formula	system	functional	remark	result
aqueous HF$_{2}$⁻ attack on the Sn-O bond joining Sn(OH)$_{3}$ and OSn(OH)$_{2}$CH$_{3}$ in a tin-oxo resist cluster model	pathway with the entering group first bound to the metal, at 1 M etchant with 3 more explicit waters	ωB97M-V/SMD//B3LYP-D4	this method missed its lab check; includes the metal's uptake of water; the metal may hold too few waters; forms with a further bridge, which can be much lower, were left out	electronic energy change on forming the reactant complex from the isolated reactants -122.6 kJ mol⁻¹; TS1 electronic energy relative to the free reactants (Sn-F bond forms) -102.7 kJ mol⁻¹; relative electronic energy of IM1 with the bond uncleaved and a new non-water group on the metal center (separated reactants as zero) -153.4 kJ mol⁻¹; TS2 electronic energy referenced to the free reactants (Sn-F bond-forming step) -121.1 kJ mol⁻¹; ΔE$_{el}$ of INT2 vs. separated reactants (scissile bond intact, new non-aqua ligand on the metal) -182.5 kJ mol⁻¹; electronic energy of the third transition state (Sn–O bond breaking) with respect to the separated reactants -145.6 kJ mol⁻¹
the aqueous cleavage of the Si-O bond of Si(OH)2-O in the ring Si(OH)2O(SiH2O)2 (a cluster model of strained SiO2) by HF with HCl	3 further explicit waters, etchant at 1 mol/L, its parts already together, associative path	ωB97M-V/SMD//B3LYP-D4	this method missed its lab check	electronic energy change on forming the reactant complex from the isolated reactants -47.8 kJ mol⁻¹; electronic energy of TS1 (Si–F bond formation and H transfer) relative to the separated reactants -1.5 kJ mol⁻¹; electronic energy of adduct IM1 with respect to the separated reactants -42.3 kJ mol⁻¹; relative electronic energy of the second intermediate (adduct, separated reactants set to zero) -29.3 kJ mol⁻¹; ΔE$_{el}$(TS3, Si–O cleavage + H transfer) vs. separated reactants -23.7 kJ mol⁻¹; electronic energy of the post-reactive complex measured from the reactants at infinite separation -84.0 kJ mol⁻¹
splitting of the Si–O linkage of Si(NH$_{2}$)$_{2}$(OH)-OSiH$_{3}$ (a molecular model of silicon oxynitride) by the H$_{2}$F$_{3}$⁻ anion in aqueous media	1 M etchant, 3 more waters treated explicitly, associative channel	ωB97M-V/SMD//B3LYP-D4	this method missed its lab check	electronic energy change on forming the reactant complex from the isolated reactants -68.4 kJ mol⁻¹; TS1 electronic energy relative to the free reactants (Si-F bond forms) -53.5 kJ mol⁻¹; electronic energy of adduct IM1 with respect to the separated reactants -123.1 kJ mol⁻¹; ΔE(TS2, H transfer) relative to separated reactants -82.4 kJ mol⁻¹; relative electronic energy of the second intermediate (adduct, separated reactants set to zero) -120.5 kJ mol⁻¹; electronic energy at the third saddle point (forming Si···F bond) with the separated reactants taken as zero -107.0 kJ mol⁻¹
splitting of Si(OH)$_{3}$–CH$_{3}$ (a cluster mimicking low-k organosilica) at the Si–C bond by F⁻ in water	no further explicit waters, etchant at 1 mol/L, associative path	ωB97M-V/SMD//B3LYP-D4	this method missed its lab check; with so few waters the separated reactants lie too high, so the etchant seems too reactive	electronic energy change on forming the reactant complex from the isolated reactants -54.0 kJ mol⁻¹; TS1 electronic energy relative to the free reactants (Si-F bond forms) -39.9 kJ mol⁻¹; electronic energy change on forming the intermediate adduct from the isolated reactants -60.7 kJ mol⁻¹; relative electronic energy of transition state 2 (Si-C scission and H transfer, separated reactants as zero) 61.0 kJ mol⁻¹; electronic energy of the post-reactive complex measured from the reactants at infinite separation -136.0 kJ mol⁻¹
aqueous cleavage of the Si-N bond of SiCl(OH)2-NHSiH3 (a cluster model of nitride with leftover Cl) by HO2⁻ (keeping its O-O bond)	1 M etchant, 3 more waters treated explicitly, associative channel	ωB97M-V/SMD//B3LYP-D4	this method missed its lab check	electronic energy change on forming the reactant complex from the isolated reactants -86.6 kJ mol⁻¹; TS1 electronic energy relative to the free reactants (Si-O bond forms) -51.6 kJ mol⁻¹; electronic energy of adduct IM1 with respect to the separated reactants -107.0 kJ mol⁻¹; ΔE(TS2, H transfer) relative to separated reactants -37.2 kJ mol⁻¹; relative electronic energy of the second intermediate (adduct, separated reactants set to zero) -72.1 kJ mol⁻¹; electronic energy of the third transition state (hydrogen transfer) with respect to the separated reactants -47.4 kJ mol⁻¹
Si-H bond scission in SiH(NH$_{2}$)$_{2}$-H by HF$_{2}$⁻ in aqueous solution, as a model of hydrogen-rich nitride or polysilazane	1 M etchant, 3 more waters treated explicitly, associative channel	ωB97M-V/SMD//B3LYP-D4	this method missed its lab check	electronic energy change on forming the reactant complex from the isolated reactants -38.9 kJ mol⁻¹; TS1 electronic energy relative to the free reactants (Si-F bond forms) -30.2 kJ mol⁻¹; electronic energy of adduct IM1 with respect to the separated reactants -102.8 kJ mol⁻¹; electronic energy of the second transition state relative to the separated reactants (Si-O forms and 2 H transfers) -27.5 kJ/mol; relative electronic energy of the second intermediate (adduct, separated reactants set to zero) -125.5 kJ mol⁻¹; electronic energy of the third transition state (Si–H bond breaking) with respect to the separated reactants -31.6 kJ mol⁻¹
the aqueous cleavage of the Si-Si bond of SiH(SiH3)(OH)-SiH3 (a cluster model of silicon) by HF with H3O⁺	3 further explicit waters, etchant at 1 mol/L, its parts already together, associative path	ωB97M-V/SMD//B3LYP-D4	this method missed its lab check	electronic energy change on forming the reactant complex from the isolated reactants -38.4 kJ mol⁻¹; electronic energy of TS1 (Si–F bond formation and H transfer) relative to the separated reactants 12.2 kJ mol⁻¹; electronic energy of adduct IM1 with respect to the separated reactants -6.4 kJ mol⁻¹; ΔE(TS2, H transfer) relative to separated reactants -6.6 kJ mol⁻¹; relative electronic energy of the second intermediate (adduct, separated reactants set to zero) -47.6 kJ mol⁻¹; electronic energy of the third transition state relative to the separated reactants (Si-Si breaks and 2 H transfers) 39.8 kJ/mol
aqueous-phase reaction of OH⁻ and N(CH$_{3}$)$_{4}$⁺ with the silicon cluster model Si(SiH$_{3}$)$_{2}$F-SiH$_{3}$ that breaks the Si–Si bond	associative mechanism, 3 additional explicit waters, preformed etchant complex at 1 mol/L	ωB97M-V/SMD//B3LYP-D4	this method missed its lab check	electronic energy change on forming the reactant complex from the isolated reactants -45.2 kJ mol⁻¹; electronic energy change on forming the intermediate adduct from the isolated reactants -89.6 kJ mol⁻¹; electronic energy of the second transition state relative to the separated reactants, Si-Si breaks and H transfer -51.0 kJ mol⁻¹; electronic energy of the post-reactive complex measured from the reactants at infinite separation -169.0 kJ mol⁻¹
aqueous oxidation of the Si-Si bond of SiH(OSiH3)2-SiH3 (a cluster model of silicon's native oxide) by H2SO5	one-step oxidation mechanism, with 3 additional explicit waters, etchant as a preformed complex at 1 M	ωB97M-V/SMD//B3LYP-D4	this method missed its lab check	electronic energy change on forming the reactant complex from the isolated reactants -31.2 kJ mol⁻¹; electronic energy of the transition state relative to the separated reactants (2 Si-O bonds form, Si-Si breaks, O-O breaks and 2 H transfers) 43.6 kJ/mol; electronic energy of the post-reactive complex measured from the reactants at infinite separation -597.4 kJ mol⁻¹
the aqueous oxidation of the Si-Ge bond of SiH3-GeH3 (a cluster model of SiGe) by H2O2 with HF	3 further explicit waters, etchant at 1 mol/L, its parts already together, multistep oxidation	ωB97M-V/SMD//B3LYP-D4	this method missed its lab check	electronic energy change on forming the reactant complex from the isolated reactants -14.8 kJ mol⁻¹; electronic energy of the first transition structure (Si–O formation accompanied by 4 H transfers) measured from the reactants at infinite separation 68.0 kJ mol⁻¹; electronic energy change on forming the intermediate adduct from the isolated reactants 64.5 kJ mol⁻¹; electronic energy of the second transition state relative to the separated reactants (Ge-O forms, Si-Ge breaks, O-O breaks and 2 H transfers) 86.8 kJ/mol; electronic energy of the post-reactive complex measured from the reactants at infinite separation -459.3 kJ mol⁻¹
the aqueous cleavage of the Si-O bond of Si(OH)3-OH by OH⁻	1 further explicit water, etchant at 1 mol/L, associative path	ωB97M-V/SMD//B3LYP-D4	this method missed its lab check; with so few waters the separated reactants lie too high, so the etchant seems too reactive	electronic energy change on forming the reactant complex from the isolated reactants -83.4 kJ mol⁻¹; electronic energy of TS1 (Si–O bond formation and H transfer) relative to the separated reactants -37.6 kJ mol⁻¹; electronic energy change on forming the intermediate adduct from the isolated reactants -76.3 kJ mol⁻¹; relative electronic energy of transition state 2 (Si-O scission and H transfer, separated reactants as zero) -37.8 kJ mol⁻¹; electronic energy of the post-reactive complex measured from the reactants at infinite separation -83.3 kJ mol⁻¹
OH⁻-induced splitting of SiF$_{3}$-OSi(OH)$_{3}$ (SiO$_{2}$ model cluster) at its Si–O bond under aqueous conditions	1 M etchant, 4 more waters treated explicitly, associative channel	ωB97M-V/SMD//B3LYP-D4	this method missed its lab check	electronic energy change on forming the reactant complex from the isolated reactants -103.4 kJ mol⁻¹; electronic energy of adduct IM1 with respect to the separated reactants -114.6 kJ mol⁻¹; electronic energy of TS2 (2 H transfers) relative to the separated reactants -101.0 kJ mol⁻¹; relative electronic energy of the second intermediate (adduct, separated reactants set to zero) -177.1 kJ mol⁻¹; electronic energy at the third saddle point (forming Si···O bond) with the separated reactants taken as zero -139.6 kJ mol⁻¹; electronic energy of the adduct (third intermediate) referenced to the infinitely separated reactants -157.6 kJ mol⁻¹
HF-mediated Si–O bond scission in the SiO$_{2}$ model cluster Si(OH)F$_{2}$-OSiH$_{3}$ in water	1 M etchant, 6 more waters treated explicitly, associative channel	ωB97M-V/SMD//B3LYP-D4	this method missed its lab check	electronic energy change on forming the reactant complex from the isolated reactants -39.8 kJ mol⁻¹; TS1 electronic energy relative to the free reactants (Si-F bond forms) -34.6 kJ mol⁻¹; electronic energy of adduct IM1 with respect to the separated reactants -73.8 kJ mol⁻¹; ΔE(TS2, H transfer) relative to separated reactants -36.6 kJ mol⁻¹; relative electronic energy of the second intermediate (adduct, separated reactants set to zero) -37.7 kJ mol⁻¹; electronic energy of the third transition state (Si–O bond breaking) with respect to the separated reactants -23.5 kJ mol⁻¹
Si–Si bond scission by NH$_{2}$O⁻ in water for the silicon model cluster SiH(SiH$_{3}$)(OH)–SiH$_{3}$	1 M etchant, 3 more waters treated explicitly, associative channel	ωB97M-V/SMD//B3LYP-D4	this method missed its lab check	electronic energy change on forming the reactant complex from the isolated reactants -82.2 kJ mol⁻¹; electronic energy of TS1 (Si–O bond formation and H transfer) relative to the separated reactants -58.6 kJ mol⁻¹; electronic energy of adduct IM1 with respect to the separated reactants -76.0 kJ mol⁻¹; ΔE$_{el}$(TS2, Si–Si cleavage) vs. separated reactants -52.8 kJ mol⁻¹; ΔE$_{elec}$ of INT2 (bond broken, new group on the center) vs. separated reactants -64.0 kJ mol⁻¹; electronic energy of the third transition state (hydrogen transfer) with respect to the separated reactants -53.9 kJ mol⁻¹
reaction of HF with Ge(OH)$_{3}$–OSiH$_{3}$ (model compound for oxidized SiGe) that cleaves the Ge–O linkage in aqueous solution	1 M etchant, 4 more waters treated explicitly, associative channel	ωB97M-V/SMD//B3LYP-D4	this method missed its lab check	electronic energy change on forming the reactant complex from the isolated reactants -46.3 kJ mol⁻¹; TS1 electronic energy relative to the free reactants (Ge-F bond forms) -31.5 kJ mol⁻¹; electronic energy of adduct IM1 with respect to the separated reactants -62.8 kJ mol⁻¹; ΔE(TS2, H transfer) relative to separated reactants -46.1 kJ mol⁻¹; relative electronic energy of the second intermediate (adduct, separated reactants set to zero) -53.0 kJ mol⁻¹; electronic energy of the third transition state (Ge–O bond breaking) with respect to the separated reactants -42.2 kJ mol⁻¹
F⁻ attack with NH$_{4}$⁺ on the Ge-Ge bond of Ge(OH)$_{3}$-GeH$_{3}$ in aqueous solution (germanium cluster model)	associative mechanism, 3 additional explicit waters, preformed etchant complex at 1 mol/L	ωB97M-V/SMD//B3LYP-D4	this method missed its lab check	electronic energy change on forming the reactant complex from the isolated reactants -50.7 kJ mol⁻¹; TS1 electronic energy relative to the free reactants (Ge-F bond forms) -39.9 kJ mol⁻¹; electronic energy of adduct IM1 with respect to the separated reactants -45.9 kJ mol⁻¹; ΔE$_{el}$(TS2, Ge–Ge cleavage) vs. separated reactants 63.9 kJ mol⁻¹; ΔE$_{elec}$ of INT2 (bond broken, new group on the center) vs. separated reactants 57.0 kJ mol⁻¹; electronic energy of the third transition state (hydrogen transfer) with respect to the separated reactants 76.9 kJ mol⁻¹
the aqueous cleavage of the Si-H bond of Si-H at a corner of a ten-atom cage cut from silicon and capped with H, as on a (111) face (a cluster model of silicon) by OH⁻ with N(CH3)4⁺	3 further explicit waters, etchant at 1 mol/L, its parts already together, associative path	ωB97M-V/SMD//B3LYP-D4	this method missed its lab check	electronic energy change on forming the reactant complex from the isolated reactants -35.4 kJ mol⁻¹; TS1 electronic energy relative to the free reactants (Si-O bond forms) -15.0 kJ mol⁻¹; electronic energy of adduct IM1 with respect to the separated reactants -47.0 kJ mol⁻¹; ΔE(TS2, Si–H cleavage) relative to separated reactants 8.9 kJ mol⁻¹; ΔE$_{elec}$ of INT2 (bond broken, new group on the center) vs. separated reactants -2.7 kJ mol⁻¹; electronic energy of the third transition state (hydrogen transfer) with respect to the separated reactants 0.1 kJ mol⁻¹